Calculated properties

formula	space group	case	functional	computed band-gap energy [eV]
Z-phase CrTaN	-	-1.5% biaxial strain parallel to (001)	r²SCAN	0.00
monoclinic ordered K2PbSTe0.5Se0.5	Pm	-	evGW0@r2SCAN	2.25
tetragonal Al2Mn	P4/mmm	with the lattice vectors of MnGa2	HSE	0.00
rhombohedral Ba3SiSe4O	R3m	-	WC	2.57